GaCuSeS(010) [Cc], top layer GaSeS, then Cu, from the bulk band edges by r2SCAN meta-GGA → valence band maximum below the vacuum level 5.16 eV
AlSr [P6<sub>3</sub>/mmc] by r2SCAN+rVV10 → volume 36.8 Å³/atom